Computed values

Calculations on C20H20I2N8 (space group P-1) with r2SCAN+rVV10 yield an electron band mass of 33.00 m_0. With r²SCAN, we obtain for TiAuAl2 (space group P4/mmm) (remark: metallic, and in good metals electrons carry most of the heat) an electronic thermal conductivity κe at 300 K estimated using the Wiedemann-Franz law of 58 W/m·K, a K/G of 1.82, a P-wave velocity VP of 5.49 km s⁻¹, a vt of 3.09 km s⁻¹, an average elastic wave velocity vm of 3.44 km s⁻¹, a Debye temperature TD of 409 K and an amorphous limit of the lattice thermal conductivity of 1.0 W/m·K.